r²SCAN gives Al3 Bi3 Cd3 S2 Se1 [Cm] (on the lattice of Cd3Ga3Bi3SeS2) a mean NN distance of 2.507 Å and a d_avg (Al site to first-shell neighbours) of 2.519 Å.

r²SCAN gives As1 Mg3 P7 Sr2 [Cm] a static dielectric constant of 22.7.

GGA-PBEsol predicts that Al1 Cd2 K1 S4 [I-42m] (remark: doubtful) has a reciprocal of the direction-averaged inverse hole effective mass of 0.482 m_0.

GGA-PBEsol gives Cd1 S4 Se2 Zn5 [P3m1] a calculated E_gap of 1.34 eV.

optB86b-vdW gives Al1 In3 P1 Sb3 [P3m1] (on the lattice of In3AlPAs3) a DOS within ~0.2 eV of EF of 0.111 states/eV per atom.

TASK predicts that AgSnBr3 [P1] has a reciprocal of the direction-averaged inverse hole effective mass of 0.953 m_0.

optB88-vdW gives Mo1 S4 Zr1 [R3m] an average volume per atom of 20.3 Å^3/atom.

PET-MAD-S 1.6 (machine-learned potential) predicts that Ge1 In1 Sb1 [P63mc] has an E_form of 0.10 eV per atom.